- hydroxylated m-ZrO₂(1̄11) with 4.5 × 10¹⁴ bridging OH/cm², reaction [C2H3O2]* + HfCl4 → Cl* + [C2H3O2]HfCl3* at a full inhibitor layer of acetic acid (bound by AcOH + OH* → C2H3O2* + H2O; 4.5 per nm²), less one molecule per cell,, 1.33 nm² cell, gas at 10 Pa: transition-state theory on optB88-vdW//r2SCAN+rVV10 (remark: not checked against measurements; a higher saddle may lie on the way; an unconfirmed saddle; with estimated vibrations) Arrhenius activation energy at 250 °C, relative to the adsorbed state 0.33 eV, log10 of the first-order rate constant for reaction of the adsorbed species, in s⁻¹, at 250 °C 9.9, log₁₀ of the forward reaction rate per surface site (s⁻¹) at 250 °C, back reaction ignored 4.1
- bare Co(0001), H2O adsorbed on a full inhibitor layer of acetic acid (bound by AcOH → C2H3O2* + ½ H2; 6.8 per nm²), 1.47 nm² cell: transition-state theory on rev-vdW-DF2//r2SCAN+rVV10 (remark: r2SCAN+rVV10 missed its lab check on layers' densities and losses) Arrhenius parameter Ea of molecular desorption at 250 °C 0.43 eV, lg(k_des/s⁻¹), molecular desorption, T = 150 °C 11.3, lg(k_des/s⁻¹), molecular desorption, T = 250 °C 12.3, lg(k_des/s⁻¹), molecular desorption, T = 350 °C 13.0
- Si(110) surface with each topmost Si atom capped by one hydrogen atom, reaction MoOCl4 → MoOCl3* + Cl* (opening one of the surface's Si-Si bonds), 1.25 nm² cell: rev-vdW-DF2//r2SCAN+rVV10 (remark: r2SCAN+rVV10 missed its lab check on barriers; a higher saddle may lie on the way; a spin crossing wasn't calculated; an approximate top, which may be no true saddle; its electronic state is in doubt) saddle-point energy relative to the isolated reactants 1.06 eV
- bare NiAl(110), reaction MoF6 → MoF5* + F*, 0.92 nm² cell, gas at 10 Pa: transition-state theory on r2SCAN+rVV10 (remark: this method missed its lab check on sticking probabilities; a higher saddle may lie on the way; a lower path may exist; other bonds change too; the adsorbed molecule has a nearly broken bond) log10(net TOF / s⁻¹) at 150 °C, without competing reactions 4.2, log10(net TOF / s⁻¹) at 250 °C, without competing reactions 4.2, log10(net TOF / s⁻¹) at 350 °C, without competing reactions 4.1, log10(net TOF / s⁻¹) at 450 °C, without competing reactions 4.0
- a-HfO₂ (6.7 OH/nm²), reaction [C4H9S]* + HfCpCl3 → Cl* + [C4H9S]Hf(C5H5)Cl2 (HfCpCl3 = trichloro(cyclopentadienyl)hafnium) at a full inhibitor layer of butanethiol (bound by BuSH + OH* → C4H9S* + H2O; 3.3 per nm²), 1.19 nm² cell, gas at 10 Pa: transition-state theory on rev-vdW-DF2//r2SCAN+rVV10 (remark: not checked against measurements; from a constrained structure, not a true saddle; in the adsorbed product the ligand only bridges to the surface; one patch of a glass that a learned potential made; the constraint may raise the top; the products lie above the transition state; with estimated vibrations) log10(k_rev/s⁻¹) at 250 °C 9.6
- Cu (111), bare, reaction Ru(tmm)(CO)3 → Ru(CO)3* + tmm* (Ru(tmm)(CO)3 = tricarbonyl(trimethylenemethane)ruthenium) at a full inhibitor layer of octylphosphonic acid (bound by OctPO3H2 → PC8H18O3* + ½ H2; 5.4 per nm²), less one molecule per cell,, 1.48 nm² cell: r2SCAN+rVV10 (remark: not checked against measurements; a surface atom is drawn up, over an unknown barrier; from a constrained structure, not a true saddle; its electronic state is in doubt; the inhibitors move aside, over an unknown barrier; the reference layer relaxed to a lower form) saddle-point energy relative to the isolated reactants 3.54 eV, activation barrier from the adsorbed state 3.90 eV, increase in TS energy caused by the inhibitor, relative to the uninhibited surface, each at its best site 4.07 eV
- bare TiN(100), reaction Ru(cymene)(chd) → Ru(cymene)* + chd* (Ru(cymene)(chd) = (1,3-cyclohexadiene)(p-cymene)ruthenium) at a full inhibitor layer of bis(dimethylamino)dimethylsilane (bound by SiMe2(NMe2)2 → SiC4H12N* + C2H6N*; 1.1 per nm²), less one molecule per cell,, 1.78 nm² cell, gas at 10 Pa: transition-state theory on rev-vdW-DF2//r2SCAN+rVV10 (remark: not checked against measurements; with estimated vibrations) log10(net TOF / s⁻¹) at 150 °C, without competing reactions -4.5, log10(net TOF / s⁻¹) at 250 °C, without competing reactions -4.1, log10(net TOF / s⁻¹) at 350 °C, without competing reactions -3.8
- bare W(110), reaction MoO2Br2 → MoO2Br* + Br* at a full inhibitor layer of (dimethylamino)trimethylsilane (bound by SiMe3(NMe2) → SiC5H14N* + ½ H2; 2.0 per nm²), less one molecule per cell,, 1.48 nm² cell: r2SCAN+rVV10 q_Bader of the reacting Mo atom at the transition state 1.07 e, q_Bader of the reacting Br atom at the transition state -0.55 e
- amorphous-like RuO₂ layer on Ru(0001) with 3.8 surface OH per nm² (modelling Ru's native oxide), reaction Ru(EtCp)2 → C14H17Ru* + H* (by C-H scission; Ru(EtCp)2 = bis(ethylcyclopentadienyl)ruthenium), 1.57 nm² cell: optB88-vdW//r2SCAN+rVV10 (remark: not checked against measurements; its electronic state is in doubt; one patch of a glass that a learned potential made) adsorbed-product state energy with respect to the isolated reactants -1.94 eV
- amorphous Si₃N₄ bearing 4.3 fluorine atoms and 4.3 NH groups per square nanometer, reaction Hf(NEtMe)4 → Hf(NEtMe)3* + NEtMe* (opening one of the surface's Si-N bonds; Hf(NEtMe)4 = tetrakis(ethylmethylamido)hafnium), 1.16 nm² cell: ωB97M-V//r2SCAN+rVV10 (remark: not checked against measurements; its edge-sharing tetrahedra may be unusually reactive; one patch of a glass that a learned potential made; the slab has a lower form) adsorbed-product state energy with respect to the isolated reactants -1.63 eV
- Ru (0001), bare, tricarbonyl(trimethylenemethane)ruthenium adsorbed on a full inhibitor layer of 1,3-diisopropylimidazol-2-ylidene (bound by IiPr → C9H15N2* + ½ H2; 1.9 per nm²), 1.57 nm² cell: optB88-vdW//r2SCAN+rVV10 (remark: not checked against measurements) molecular adsorption energy (negative if bound) -0.59 eV
- a-SiO₂ (4.1 OH/nm²), tricarbonyl(trimethylenemethane)ruthenium adsorbed on a full inhibitor layer of benzoic acid (bound by PhCOOH + OH* → C7H5O2* + H2O; 3.4 per nm²), less one molecule per cell,, 1.45 nm² cell: optB88-vdW//r2SCAN+rVV10 (remark: not checked against measurements; one patch of a glass that a learned potential made; the slab has a lower form) molecular adsorption energy (negative if bound) -1.08 eV
- amorphous MoO₃ with an OH density of 4.1 nm⁻², as a model of native Mo oxide, reaction C4H12NOSi* + H2 → C4H13NOSi + H* at a full inhibitor layer of bis(dimethylamino)dimethylsilane (bound by SiMe2(NMe2)2 + H* → SiC4H12N* + C2H7N; 2.0 per nm²), 1.46 nm² cell: r2SCAN+rVV10 (remark: this method missed its lab check on layers' densities and losses; one patch of a glass that a learned potential made) activation barrier from the adsorbed state 2.01 eV, saddle-point energy relative to the isolated reactants 1.87 eV, adsorbed-product state energy with respect to the isolated reactants 0.56 eV, energy of the separated products relative to the separated reactants 2.11 eV, desorption energy of the gaseous by-product 1.56 eV
- Mo(110), with half a layer of O in threefold hollows (2×1), reaction MoO2Cl2 → MoO2Cl* + Cl* at a full inhibitor layer of aniline (bound by aniline → C6H6N* + ½ H2; 3.9 per nm²), 1.82 nm² cell, gas at 10 Pa: transition-state theory on rev-vdW-DF2//r2SCAN+rVV10 (remark: not checked against measurements; from a constrained structure, not a true saddle; the inhibitors move aside, over an unknown barrier; the top may be a constrained point on the way into the layer; with estimated vibrations) log10 of the first-order rate constant for reaction of the adsorbed species, in s⁻¹, at 400 °C 5.7
- hydroxylated rutile-type SnO₂(110) with 4.7 μ1-OH and 4.7 μ2-OH per nm², reaction O-H* + MoCl5 → O-MoCl4* + HCl, 1.29 nm² cell, gas at 10 Pa: transition-state theory on optB88-vdW//r2SCAN+rVV10 (remark: r2SCAN+rVV10 missed its lab check on sticking probabilities; other bonds change too; sensitive to the slab's thickness; the saddle may be that of another motion) log10(k_rev/s⁻¹) at 250 °C 9.7, log10 of the fraction of impinging molecules that react at 250 °C 0.0
- θ-TaN(0001), with a full layer of NH in the places of the next N, MoCl5 adsorbed, 0.89 nm² cell: transition-state theory on optB88-vdW//r2SCAN+rVV10 (remark: not checked against measurements; crowded by its periodic images; includes a change of the surface's moments; its electronic state is in doubt; the adsorbed molecule is an ion) Arrhenius parameter Ea of molecular desorption at 250 °C 1.58 eV, lg(k_des/s⁻¹), molecular desorption, T = 150 °C -2.0, lg(k_des/s⁻¹), molecular desorption, T = 250 °C 1.6, lg(k_des/s⁻¹), molecular desorption, T = 350 °C 4.1, lg(k_des/s⁻¹), molecular desorption, T = 450 °C 5.8